DFT results

Ag2Al2TeSe3 in C2 / PET-MAD-S 1.6+D3(BJ) (machine-learned potential) / transverse wave speed cT in a polycrystalline solid 1.787 km/s / Debye characteristic temperature from elastic data 203.3 K